DFT results

With transition-state theory on rev-vdW-DF2//r²SCAN+rVV10, we obtain for bis(2,4-dimethylpentadienyl)ruthenium adsorbed on a full inhibitor layer of bis(dimethylamino)dimethylsilane (bound by SiMe2(NMe2)2 → SiC6H17N2* + ½ H2; 1.9 per nm²) on clean Ru(0001) surface (simulation cell cross-section 1.57 nm²) (remark: not checked against measurements; with estimated vibrations) a log10 of the molecular desorption rate constant in s⁻¹ at 150 °C of 12.5.

With rev-vdW-DF2, we obtain for loss of one Cl atom from adsorbed SiClN(CH3)2 to the surface, forming SiN(CH3)2* and Cl*, on Si-terminated WSi2(112) in the tetragonal phase (remark: not checked against measurements) a Δ_rE for separately adsorbed species of -0.15 eV.

With DFT-HSE06, we obtain for an O vacancy in a stack of orthorhombic Hf0.5Zr0.5O2 sandwiched between TiN(111) electrodes with an O excess of 5.6 nm⁻² (site bound to 2 Hf and 1 Zr in the o-Hf0.5Zr0.5O2 layer, 6.2 Å away from the electrode's terminating plane at interface 2, defect density 6.3 × 10¹³ cm⁻²) (remark: one site in one model; includes a false magnetism of the electrode; not checked against measurements) an E_f at the electrode's E_F (O2 molecule reference) of 6.37 eV, a scavenging energy for moving this site's O to an interstitial site inside the electrode (negative = favourable) of 7.46 eV, a scavenging energy for moving this site's O into an existing N vacancy in the electrode (negative = favourable) of 1.93 eV and a ΔE(O: this site → nearer interface), negative if favorable of 2.53 eV.

With HISS + one-dimensional multiphonon theory with HSE06 coupling, we obtain for a gallium-on-silicon substitution (GaSi) in 4H-silicon carbide (Si_h site, net magnetic moment 1 μB when the charge is 0 and 0 μB when it is -1) (remark: the carrier changes its orbital on the way; from an extrapolated curve; near or past the s-wave limit, so it only shows fast capture; such values missed their lab check badly, and real capture can be far faster) a σ_p(T = 300 K) for direct multiphonon capture of a hole at a defect of charge -1 of 4e-12 cm².

Calculations on the aqueous cleavage of the Si-N bond of Si(OH)3-NH2 (a cluster model of silicon nitride) by water (no further explicit waters, etchant at 1 mol/L, associative path) with PBE0-D3(BJ)/SMD//B3LYP-D4 (remark: this method missed its lab check; ωB97M-V's Si-N barriers are far below those from measured etch rates) yield a largest free energy barrier at 25 °C measured from the reactants or any preceding minimum of 84.7 kJ/mol and a log10 of the per-bond transition state theory rate in s⁻¹ at 25 °C in pure H2O of -2.0.

With PBEsol ΔSCF on r²SCAN+rVV10 geometries, we obtain for a surface Ir atom (bonded to 9 Ir, and to Cl of the adsorbate; level with the adsorbate-free surface's top heavy atom; one of 3 alike) beside reacted HCl (split into Cl (on Ir) and H (on Ir)) on clean Ir(111) surface (surface coverage 0.98 nm⁻²) (remark: other products may be lower) an Ir 4f7/2 binding energy (referenced to the Fermi level, calibrated to one measured line) of 60.47 eV and an iridium 4f7/2 core-electron binding energy shift (ΔCEBE) from the same level in the substrate of -0.34 eV.

Calculations on the gas-phase dissociative ionization e⁻ + Nb(O)Me3 → NbMe3 + O⁺ + 2 e⁻ with ωB97M-V//ωB97X-D3(BJ) (remark: not checked against measurements) yield a thermochemical threshold at 0 K of 21.74 eV.

With r²SCAN ΔSCF on r²SCAN+rVV10 geometries, we obtain for a C atom (in C2H5Zn; bonded to 3 H and C) of the adsorbed product of the step O-H* + ZnEt2 → O-ZnEt* + C2H6 on ZnO(0001) (wurtzite, hydroxylated, 5.6 bridging OH/nm²) (surface coverage 0.92 nm⁻²) (remark: not checked against measurements; the slab has an unscreened polarization field; the product may have lower forms) a core-level C 1s binding-energy shift (relative to C bonded to 3 H and C in gaseous ZnEt2) of -2.16 eV, an initial-state part of the C 1s shift (relative to C bonded to 3 H and C in gaseous ZnEt2) of -0.86 eV and a final-state (screening) part of the C 1s shift (relative to C bonded to 3 H and C in gaseous ZnEt2) of -1.30 eV.